First-principles data

[HSE06 on r2SCAN geometries] amorphous In-Ga-Zn oxide (In:Ga:Zn = 5:1:3), O atom (bonded to 2 In and 1 Ga; 2.99 Å from the defect) at an O vacancy holding one H (charge -1; as H on metal; the missing O was bonded to 4 In; nearest metals In at 1.8 Å, In at 1.9 Å, In at 2.1 Å, In at 2.8 Å and Ga at 3.7 Å) (remark: such values missed their lab check; a learned potential made the glass; it may ionize in a larger cell; metals trap two of the electrons, and in HSE06 such forms are almost never as stable as charge +1): ¹⁷O C_Q = 4.89 MHz
[r2SCAN+rVV10] pristine Ir(111) slab, band of the Ir-C stretch of CH3 bonded to Al and Ir (one mode per cell) at the reacting site before the step Cl* + AlMe2* → AlMe2Cl (earlier: AlMe2Cl monomer dissociates at its bond to Cl), 1.0 nm² cell (remark: not checked against measurements): infrared intensity I⊥ (per cell, field perpendicular to the surface plane) = 0.7 km/mol
[rev-vdW-DF2] β-Si3N4(0001) covered with NH2 (6.0 nm⁻²) and NH (6.0 nm⁻²), band of the symmetric N-H stretch of weakly hydrogen-bonded NH2 bonded to Hf and Si (one mode per cell) at the reacting site before the step N-HfCl2(NH2)* + NH3 → N-HfCl(NH2)2* + HCl (earlier: HfCl4 binds at N-H and loses Cl as HCl, then NH3 replaces the grafted group's Cl with NH2, releasing HCl), 1.5 nm² cell (remark: not checked against measurements): infrared intensity I⊥ (per cell, field perpendicular to the surface plane) = 0.7 km/mol
[r2SCAN ΔSCF on r2SCAN+rVV10 geometries] AlN(0001) surface with three F atoms per four surface Al atoms, surface F atom (bonded to 2 Al; 0.3 Å below the adsorbate-free surface's top heavy atom; one of 2 alike) beside reacted CF2 (split into C (on Al and N) and 2 × F (on Al)), coverage 1.00 per nm² (remark: its lab check passed, but had no case like this; the slab has an unscreened polarization field; the slab's own field lowers the top's lines by roughly 0.55 eV against the substrate's; other products may be lower): F 1s binding energy (referenced to the vacuum level of the adsorbate-free surface, calibrated to one measured line) = 692.83 eV